According to LAK on r2SCAN geometries, a Ga atom (bonded to 4 O; 2.33 Å from the defect) at an O vacancy holding two H (charge +2; as one H on metal and a hydroxyl; the missing O was bonded to 2 Ga and 1 Zn; nearest metals Ga at 1.9 Å, Ga at 2.2 Å, Zn at 2.6 Å, Ga at 3.0 Å and Ga at 3.6 Å) in amorphous In-Ga-Zn oxide (In:Ga:Zn = 1:4:1) (remark: such values missed their lab check; a learned potential made the glass; the sign means little, as η is near 1) has a ⁷¹Ga quadrupolar coupling constant C_Q of 21.3 MHz.
At the ωB97M-V/SMD//B3LYP-D4 level, the first intermediate in the aqueous cleavage of the Si-O bond of Si(CH3)(OH)2-OSi(OH)3 (a cluster model of a low-k organosilicate) by HF2⁻ with NH4⁺ (3 further explicit waters, etchant at 1 mol/L, its parts already together, associative path; at this point: adduct) shows a Wiberg bond index of the Si–O bond to the leaving group of 0.69, a q_IAO(central Si) of 1.82 e, an IAO charge on the leaving O of -1.02 e and a Wiberg bond order of the new Si–F bond of 0.48.
According to r2SCAN+rVV10, polar orthorhombic (Pca21) Hf0.5Zr0.5O2 with Eu on 12.5% of the cation sites and compensating vacancies on 3.12% of the O sites (no applied stress, random alloy modelled by one Hf14Zr14Eu4O62 SQS, single-domain, axis convention: 1 the longest axis, 3 parallel to P on the fluorite-referenced branch) (remark: not checked against measurements) has an elastic constant C11 of 328 GPa, an elastic constant C22 of 372 GPa, an elastic constant C33 of 375 GPa, an elastic constant C23 of 132 GPa, an elastic constant C13 of 117 GPa and an elastic constant C12 of 145 GPa.
According to DD-PBE0 on HSE06 geometries, a carbon–calcium defect pair (C_O–Ca_Al) in sapphire (Al2O3) (charge -1, spin 1, about C1 symmetry, nucleus: Ca with 5 O at 2.07 to 2.34 Å and 1 C at 2.34 Å, part of the defect, 2.34 Å from the atom with the most spin) (remark: the isotropic part lacks core polarization) has an A_iso(⁴³Ca) of -16.6 MHz and an anisotropic ⁴³Ca hyperfine constant b (A∥ = a + 2b) of -3.09 MHz.
At the rev-vdW-DF2 level, the reaction Si3H8* → SiH3SiH2SiH2* + H* on Si-terminated NbSi2(10-12) precovered with 13.7 Si per nm² (1.53 nm² cell) (remark: this method missed its lab check on clean surfaces' barriers; the layer has a lower arrangement that the search missed) shows an activation energy from the adsorbed reactant of 0.70 eV, an activation barrier for the back reaction starting from separately adsorbed products of 1.59 eV and a transition-state energy referenced to the vapour-phase reactant of 0.10 eV.
At the r2SCAN with HSE06 band edges level, Re on Al's site in InAl7N8 (space group Cm) (an ordered alloy, on the 4b site with 4 N neighbours at a mean 1.90 Å) shows a zero-phonon line for hole capture in charge state +1 of 2.33 eV, a structural relaxation energy after a defect of charge +1 captures a hole of 0.68 eV, a mean phonon energy Eph for capture of a hole by the +1 charge state of 74 meV, a Huang–Rhys factor (lower bound) for hole capture in the +1 charge state of 9.2, a classical hole capture barrier (q = +1) of 0.99 eV and a photoluminescence linewidth at 300 K for recombination of a valence-band hole with the defect in charge state +1 of 0.56 eV.
At the r2SCAN+rVV10 level, the band of the Ge-H stretch of GeH bonded to three Ge (4 modes per cell) at the reacting site after the step Ge-H* + Hf(NMe2)4 → Ge-Hf(NMe2)3* + HNMe2 on H-terminated Ge(111) (one H per surface Ge atom) (cell area 1.2 nm²) (remark: not checked against measurements; the product may have lower forms) shows an IIR per cell (E ⊥ surface) of 92 km/mol.
According to DD-PBE0 on HSE06 geometries, a lanthanum–tungsten defect pair (La_Hf–W_Hf) in m-HfO2 (charge -1, spin 1, about C1 symmetry, nucleus: O with 1 W at 2.00 Å, 1 Hf at 2.03 Å and 1 La at 2.41 Å, 2.0 Å from the atom with the most spin) has an isotropic ¹⁷O hyperfine constant A_iso of 0.21 MHz, an anisotropic part b of the ¹⁷O hyperfine interaction (A∥ = a_iso + 2b) of -2.60 MHz, a ¹⁷O quadrupole coupling constant of -3.04 MHz and a Voronoi spin population of the atom of 0.066 electrons.
According to HSE06 on r2SCAN geometries, an In atom (bonded to 5 O; 3.58 Å from the defect) at interstitial H (charge -1; as a hydroxyl; nearest metals In at 2.6 Å, Zn at 2.8 Å, In at 2.8 Å, In at 2.9 Å and In at 3.0 Å) in amorphous phase of In-Ga-Zn-O with 3:1:1 cation stoichiometry (remark: such values missed their lab check, which had only other elements; a learned potential made the glass; it may ionize in a larger cell; metals trap two of the electrons, and in HSE06 such forms are almost never as stable as charge +1; includes a lasting rearrangement of the glass) has a ¹¹⁵In NQCC (C_Q) of 239 MHz.
At the DFT (PBEsol) level, the band of the Si-H stretch of SiH bonded to three Mo (one mode per cell) at the reacting site after the step SiH4 → SiH3* + H* on clean (110) surface of molybdenum (cell area 1.1 nm²) (remark: such values missed their lab check in r2SCAN+rVV10; the product may have lower forms) shows a band position (harmonic approximation) of 2129 cm-1.
At the HSE06 hybrid DFT level, Zn0.67Mg0.33O (wurtzite), Ga content 8.33% of cation sites, compensating cation vacancies 4.17% of cation sites (zero external stress, random alloy modelled by one Zn26Mg16Ga4O48 SQS) (remark: not checked against measurements) shows an ε⊥^S (static, E ⊥ c) of 7.18 and an εzz (static, z ∥ c) at constant strain of 8.69.
At the LAK on r2SCAN geometries level, an In atom (bonded to 5 O; 2.87 Å from the defect) at an O vacancy holding one H (charge +1; as H on metal; the missing O was bonded to 2 In and 2 Zn; nearest metals Zn at 2.0 Å, Zn at 2.0 Å, In at 2.2 Å, In at 2.9 Å and Zn at 3.2 Å) in amorphous In-Zn oxide (In:Zn = 1:5) (remark: such values missed their lab check, which had only other elements; a learned potential made the glass) shows a ¹¹⁵In NQCC (C_Q) of 244 MHz.
According to r2SCAN meta-GGA, an In atom (bonded to 6 O; 3.50 Å from the defect) at an O vacancy (charge 0; the missing O was bonded to 2 Ga and 1 Zn; nearest metals Ga at 1.5 Å, Ga at 1.7 Å, Zn at 2.1 Å, Ga at 3.2 Å and In at 3.5 Å) in amorphous phase of In-Ga-Zn-O with 10:1:1 cation stoichiometry (remark: not checked against measurements; a learned potential made the glass; it may ionize in a larger cell; with the core hole its sign may differ) has an In 1s BE shift (initial state only) vs. mean In BE of the defect-free film of 0.20 eV and an In 1s binding energy shift in the initial-state approximation, relative to the same atom without the defect of 0.08 eV.
At the rev-vdW-DF2//r2SCAN+rVV10 level, Br-covered Ru(10-10) at a coverage of 13.1 Br atoms/nm², starting from the clean surface (0.92 nm² surface cell) (remark: a rebuilt layer, which a real surface needn't reach; its electronic state is in doubt; r2SCAN+rVV10 missed its lab check on level shifts; r2SCAN+rVV10's magnetism here may be an artefact) shows an electron work function of 6.15 eV and a Δφ vs. the unmodified surface of 1.14 eV.
At the r2SCAN+rVV10 level, the etch step (*Si)(*SiH)2SiH + F(g) → (*Si)(*SiH)2Si• + HF(g) (F• taking H) on Si(110), with one H on each top Si atom (1.25 nm² cell) shows a Δμ per cell along the outward normal (final minus initial surface, any gaseous product removed) of -0.01 e Å.
According to transition-state theory on ωB97M-V//r2SCAN+rVV10, the reaction O-Sn(iPr)(NMe2)2* + H2O → O-Sn(iPr)(NMe2)(OH)* + HNMe2 (co-reactant's ligand exchange; following O-H* + Sn(iPr)(NMe2)3 → O-Sn(iPr)(NMe2)2* + HNMe2; the grafted Sn is bonded to one O and two OH of the surface) on hydroxylated β-Ga2O3(010) with a terminal-OH coverage of 5.8 per nm² and a bridging-OH coverage of 5.8 per nm² (1.37 nm² surface cell) (remark: r2SCAN+rVV10 missed its lab check on barriers; a barrierless path may exist; a higher saddle may lie on the way; the barrier may be largely the molecule's release from another site; the products lie above the transition state; the reference surface relaxed to a lower form) has a decadic logarithm of the rate per available site in 1/s, from the gas phase over the barrier, at 1 Torr and 200 °C of 0.0, a decadic logarithm of the rate per available site in 1/s, from the gas phase over the barrier, at 1 Torr and 300 °C of 0.1, a decadic logarithm of the rate per available site in 1/s, from the gas phase over the barrier, at 1 Torr and 400 °C of 0.3, a log10 of the rate coefficient in s⁻¹ for crossing the barrier out of the adsorbed state at 100 °C of -1.5, a log10 of the rate coefficient in s⁻¹ for crossing the barrier out of the adsorbed state at 200 °C of 1.4 and a log10 of the rate coefficient in s⁻¹ for crossing the barrier out of the adsorbed state at 300 °C of 3.3.